formula, symmetry, system, method, remark, result
tetragonal Cd₂K₂F₄BrCl, "I4mm, no. 107", -, r2SCAN+D4, -, calculated VBM–CBM gap 3.74 eV
Ca4SeTe3, Cmmm, "+3% uniaxial strain along [010], other dimensions held", SevenNet-l3i5 (machine-learned potential), -, elastic strain energy 5.797 meV atom⁻¹; longitudinal stress in uniaxial tension (+) or compression (−) 1.864 GPa
orthorhombic HfMg₂O₄, "Pbam, no. 55", -, HSE, -, "calculated direct gap Eg,dir 5.982 eV"
Zn2Sn2S3Se, R3m, -, TPSSh, -, calculated VBM–CBM gap 0.54 eV
cubic Pt₃Si, "Pm-3m, no. 221", -, HISS, without LO-TO splitting, top zone-centre optical mode 208 cm-1
orthorhombic CuW₅, "Cmmm, no. 65", -, OFR2, -, density of states N(E) averaged over approximately EF ± 0.4 eV 0.839 states/eV per atom
cubic SnPtLi₂, "F-43m, no. 216", -, vdW-DF2, -, density of states N(E) averaged over approximately EF ± 0.2 eV 0.372 states/eV per atom; mean Fermi velocity ⟨vF⟩ 8.621 10⁵ m/s; orientationally averaged unscreened plasma frequency 6.517 eV; orientationally averaged ρλ figure of merit 10.19 10⁻¹⁶ Ω m²
monoclinic AlSiTe₃, "C2/m, no. 12", "+1.5% biaxial strain in the (001) plane, other dimensions held", rVV10, without LO-TO splitting, top zone-centre optical mode 464 cm-1